First-principles data

t-Hf0.5Zr0.5O2 (100) slab in vacuum (P42/nmc, 8 cation layers), indices based on a 3.6 × 3.6 × 5.2 Å unit cell, layered Hf/Zr ordering, 1 adsorbed HF per face, 37 Å² surface cell by LDA on r2SCAN+rVV10 geometries (remark: not checked against measurements) => parent bulk phase energy with the monoclinic (P21/c) bulk set to zero 84.5 meV per cation
free-standing (100) slab of nonpolar orthorhombic (Pbcn) ZrO2 with 6 cation layers, hkl in the 5.0 × 5.6 × 5.2 Å cell setting, NH-for-O substitution at 1 per 29 Å² on each face by PBEsol on r2SCAN+rVV10 geometries (remark: not checked against measurements) => parent bulk phase energy with the monoclinic (P21/c) bulk set to zero 159.5 meV per cation
Pca2_1 HfO2 (111) slab in vacuum (5 cation layers), polar axis along c, each face with 4 extra O in peroxide form per 45 Å² surface cell by r2SCAN+rVV10 (remark: not checked against measurements) => parent bulk phase energy with the monoclinic (P21/c) bulk set to zero 44.8 meV per cation